First-principles data

Crystal & Symmetry & System & Theory & Remark & Result \\
\hline
TiHfSi2 & - & (100)-oriented film, thickness: approx. 7 Å, indexing: ordered cell, substitution: Ta for outermost Ti & HSE & doubtful: this k-mesh is coarse for a metal & workfunction 3.83 eV \\
Zr2HO3 & Pn-3m & - & MACE-MPA-0 (machine-learned potential) & - & VRH shear modulus G 72.16 GPa; polycrystalline Young's modulus (Hill) 194.9 GPa; max. Γ phonon freq. (computed cell) 1015 cm-1; Poisson's ratio (Voigt–Reuss–Hill average) 0.351; longitudinal sound speed in the polycrystalline material 7.354 km/s; transverse elastic wave velocity in the polycrystal 3.526 km/s \\
MgCd4Se2Te3 & I-4m2 & (100) surface, 4.5 Å film & r²SCAN & doubtful: it includes the strain energy of another functional's geometry & surface energy σ 0.28 J/m² \\
SnSb2Te4 & - & ultrathin sheet & PBE+D3 & - & CBM depth below vacuum 3.90 eV \\